Calculated properties

compound & symmetry & case & theory & remark & result \\
\hline
Ga$_7$AlAs$_8$ & F-43m & C replacing Ga ($\mathrm{C_{Ga}}$), atomically ordered alloy, substitution at the 4a Wyckoff site, 4 neighbouring As atoms, average site–As distance 2.46 Å & HSE06 hybrid DFT & a further charge may be stable; this method missed its lab check & highest stable charge q 1 e; lowest charge state that is stable -1 e \\
cubic boron arsenide & - & Cd replacing B ($\mathrm{Cd_{B}}$) & DD-RSH-CAM & this method missed its lab check & highest stable charge q 1 e; lowest charge state that is stable -1 e \\
rhombohedral perovskite lanthanum aluminate & - & C interstitial ($\mathrm{C_{i}}$) & HSE06 hybrid DFT & a lower state may be missing; a further charge may be stable; this method missed its lab check & highest stable charge q 4 e; lowest charge state that is stable -2 e \\
InAl$_3$P$_4$ & P-43m & B interstitial ($\mathrm{B_{i}}$), ordered alloy & HSE06 hybrid DFT & a lower state may be missing; a further charge may be stable; this method missed its lab check & highest stable charge q 3 e; lowest charge state that is stable -1 e \\
GaAlSb$_2$ & P-4m2 & H interstitial ($\mathrm{H_{i}}$), ordered alloy & r²SCAN+rVV10 with HSE06 band edges & a lower state may be missing & highest stable charge q 1 e; lowest charge state that is stable -1 e \\
GaAl7N8 & Cm & Ce on Al's site, an ordered alloy, on the 4b site with 4 N neighbours at a mean 1.89 Å & r²SCAN with HSE06 band edges & not checked against measurements & highest stable charge q 1 e \\
Bi$_3$SbTe$_6$ & R-3m & C replacing Te ($\mathrm{C_{Te}}$), ordered alloy, 6c site with 3 Bi nearest neighbors at an average distance of 3.07 Å & DD-RSH-CAM & a lower state may be missing; a further charge may be stable; this method missed its lab check & highest stable charge q 0.00 e; lowest charge state that is stable -2 e \\
bixbyite scandium oxide & - & Ca replacing Sc ($\mathrm{Ca_{Sc}}$), Wyckoff 8a site, 6-fold coordinated by O, mean neighbour distance 2.12 Å & DD-RSH-CAM & a further charge may be stable; this method missed its lab check & highest stable charge q 2 e; lowest charge state that is stable -1 e \\
zinc-blende ZnS & F-43m & interstitial Cl & HSE06 hybrid DFT & a lower state may be missing; this method missed its lab check & highest stable charge q 1 e; lowest charge state that is stable -1 e \\
2H-molybdenum diselenide & - & Rh replacing Mo ($\mathrm{Rh_{Mo}}$) & DD-RSH-CAM & a further charge may be stable & highest stable charge q 1 e \\
Zn$_4$SeS$_3$ & P-43m & Te replacing S ($\mathrm{Te_{S}}$), ordered alloy & DD-RSH-CAM & a charge may not be stable; a further charge may be stable & highest stable charge q 2 e; lowest charge state that is stable 0.00 e \\
GaAl$_3$P$_4$ & P-43m & H replacing P ($\mathrm{H_{P}}$), ordered alloy & r²SCAN with HSE06 band edges & - & highest stable charge q 2 e \\
Ge4Se3S & P-1 & Na on Ge's site, an ordered alloy, on the 2i site with 1 S + 2 Se neighbours at a mean 2.53 Å & HSE06 hybrid DFT & not checked against measurements & highest stable charge q 0.00 e; lowest charge state that is stable -1 e \\
MgZn$_7$Se$_8$ & F-43m & Cl replacing Se ($\mathrm{Cl_{Se}}$), ordered alloy, 16e Wyckoff site, mixed Zn3Mg1 coordination shell, average bond length 2.47 Å & r²SCAN with HSE06 band edges & this method missed its lab check & highest stable charge q 1 e; lowest charge state that is stable 0.00 e \\
BiSbTe$_3$ & P2/m & Mg replacing Sb ($\mathrm{Mg_{Sb}}$), ordered alloy & DD-RSH-CAM & this method missed its lab check & highest stable charge q 0.00 e; lowest charge state that is stable -1 e \\
Al2SbAs & P-4m2 & interstitial Ta, an ordered alloy & DD-RSH-CAM & a lower state may be missing; this method missed its lab check & highest stable charge q 2 e; lowest charge state that is stable 0.00 e \\
Al8SbAs7 & F-43m & Ge on As's site, an ordered alloy, on the 24g site with 4 Al neighbours at a mean 2.47 Å & HSE06 hybrid DFT & a further charge may be stable; not checked against measurements & highest stable charge q 0.00 e; lowest charge state that is stable -1 e \\
HfZrO$_4$ (HZO) & P-1 & Sc replacing Zr ($\mathrm{Sc_{Zr}}$), ordered alloy & DD-RSH-CAM & a further charge may be stable; this method missed its lab check & highest stable charge q 2 e; lowest charge state that is stable -1 e \\
Si (silicon) & - & Na substitutional ($\mathrm{Na_{Si}}$) & DD-RSH-CAM & a charge may not be stable & highest stable charge q 2 e \\
c-boron nitride & - & vanadium replacing B & DD-RSH-CAM & this method missed its lab check & highest stable charge q 2 e; lowest charge state that is stable -1 e \\
galena (PbS) & No. 225 & erbium incorporated on the lead sublattice & HSE06 hybrid DFT & a further charge may be stable; this method missed its lab check & highest stable charge q 1 e; lowest charge state that is stable 0.00 e \\
InAl3As4 & P-43m & interstitial Pd, an ordered alloy & DD-RSH-CAM & a lower state may be missing; this method missed its lab check & highest stable charge q 1 e; lowest charge state that is stable 0.00 e \\
CuAu-ordered GaAlAs2 & P-4m2 & Co on Ga's site, an ordered alloy & DD-RSH-CAM & this method missed its lab check & highest stable charge q 0.00 e; lowest charge state that is stable -1 e \\
MgZnSe$_2$ & P-4m2 & Er replacing Zn ($\mathrm{Er_{Zn}}$), ordered alloy & HSE06 hybrid DFT & this method missed its lab check & highest stable charge q 1 e; lowest charge state that is stable 0.00 e \\